Simulation summary

orthorhombic sodium tetrabromogallate (NaGaBr4) [Pnma, #62], (011)-oriented surface, top layer Br, then Br and Br, from the bulk band edges | HSE06 | IP: 7.8 eV
monoclinic Ru2Si [C2/m, #12], (001)-oriented surface, top layer Ru, then Ru and Si | r²SCAN | azimuthally averaged tensile surface stress: 0.8 N/m
YScS3 [Pnma], (121) surface, ending in S over 2 S, from the bulk band edges | HSE06 | conduction band minimum below the vacuum level: 3.8 eV
triclinic Li8NbO6 [P-1, #2] | r²SCAN | hull distance: 57 meV per atom | crystal binding energy relative to isolated atoms: 4.59 eV/atom | calculated density: 3.13 g/cc
huntite-type lanthanum scandium borate, (01-12)-oriented surface, top layer a half layer of O, then ScB, a half layer of O and O, from the bulk band edges | r²SCAN | IP: 6.4 eV
monoclinic CuNbO3 [C2/m, #12], tungsten-for-niobium substitution, lattice site 4i, frac. coords [0.25, 0, 0.73] | r²SCAN with HSE06 band edges (remark: further charges may be stable) | unpaired electron count at charge +1: 0.00 | unpaired electron count at charge 0: 1
CuPt-ordered InGaAs2 [R3m], (11-20) surface, ending in InGaAs2 over InGaAs2, from the bulk band edges | r²SCAN+rVV10 | IP: 5.0 eV
CdI2-type zirconium(IV) selenide, lithium interstitial | r²SCAN+rVV10 with HSE06 band edges | (+/0) charge transition level above the VBM: 0.96 eV | (+/0) charge transition level below the CBM: 0.01 eV
rhombohedral B6Ba6O18SrZr [R-3, #148], vacancy on the barium sublattice | HSE06 (remark: further charges may be stable) | (0/−) charge transition level above the VBM: 1.09 eV | (0/−) charge transition level below the CBM: 4.78 eV | (−/2−) charge transition level above the VBM: 1.15 eV | (−/2−) charge transition level below the CBM: 4.72 eV
orthorhombic Br5Cs2Tl [Pnma, #62], (101)-oriented surface, top layer CsTlBr, then Br, from the bulk band edges | r²SCAN+rVV10 | IP: 6.1 eV
tetragonal TeZr3 [I-4, #82], neutral vacancy on the tellurium sublattice, Te-rich growth conditions | r²SCAN | defect formation energy (no ionic relaxation): 4.43 eV | change in total magnetic moment: 0.0 μ_B
barite-type barium beryllium fluoride, (001)-oriented surface, top layer F, then F and Ba | r²SCAN | shift of the outer F atoms toward the vacuum, relative to the slab midplane: -0.11 Å